Computed values

formula & system & functional & remark & μ of the departing fragment within its integration spheres at 17.04 fs [μB] & μ of the departing fragment within its integration spheres at 38.04 fs [μB] & μ of the departing fragment within its integration spheres at 63.63 fs [μB] & μ of the departing fragment within its integration spheres at 103.21 fs [μB] & μ of the departing fragment within its integration spheres at 161.8 fs [μB] & μ of the departing fragment within its integration spheres at 239.96 fs [μB] \\
\hline
m-HfO$_{2}$(001), bare and reconstructed, then with O replaced by 2 Cl at 5.7 per nm² & recoil ejection of HfCl from the surface, simulated at 0 K in a 1.06 nm² cell, one trajectory: HfCl (2 Hf-O and 3 Hf-Cl bonds to the surface, Hf 2.26 Å below the highest atom) kicked as a whole along the outward normal with 10.42 eV, the departing fragment being the kicked atoms plus any ligands held on them, less any that have broken away & r²SCAN molecular dynamics & may be off, as the trajectory didn't conserve energy well & 0.00 & 0.00 & 0.00 & 0.00 & 0.00 & 0.00 \\